| Compound | Case | Theory | Mean length of its Mo-N bonds to the surface (before the kick) [Å] | Bader charge of the kicked Mo (before the kick) [e] | Mean Bader charge of the N bonded to it (before the kick) [e] |
|---|---|---|---|---|---|
| bare β-Mo2N(001) | recoil ejection of Mo from the surface, kick along the outward normal to the Mo atom, which has 2 Mo-N bonds to the surface and lies 0.43 Å below the highest atom, 1.44 nm² cell at 0 K | r²SCAN | 2.17 | 0.56 | -1.36 |